Computed values

compound & symmetry & functional & result \\
\hline
FrMo(SO4)2 & #147 & r2SCAN+U & E_form -1.85 eV per atom \\
LiCrSi2O6 & #14 & r2SCAN+U & electric field gradient (EFG) Vzz at lithium nuclei -0.117 ×10²¹ V/m²; lithium electric field gradient (EFG) asymmetry parameter 0.46; magnitude of the Li quadrupole coupling constant 0.113 MHz; maximum lithium nuclear quadrupole resonance (NQR) frequency 0.059 MHz; electric field gradient (EFG) Vzz at chromium nuclei 1.04 ×10²¹ V/m²; chromium electric field gradient (EFG) asymmetry parameter 0.20 \\